Simulation summary

crystal, system, functional, remark, reverse E_a relative to isolated adsorbed products [eV]
Si2H6* → 2 SiH3* on Cl-precovered Rh(111) (4.0 Cl/nm²), 1.01 nm² cell, optB88-vdW//rev-vdW-DF2, "the same calculation in rev-vdW-DF2 missed its lab check on clean surfaces' barriers; an adsorbed state may be short-lived; the path may rise further; only an estimate, as no saddle converged; further bonds break past the saddle", 2.89
the reaction Co(NO)* → Co* + NO* on Co/Si-terminated CoSi(100) precovered with 15.4 Si per nm², 1.17 nm² cell, RPBE//rev-vdW-DF2, "the surface itself rearranges; the layer rearranges into a higher form than its reference, and a lower one may exist; the program warned about an electronic state", 1.41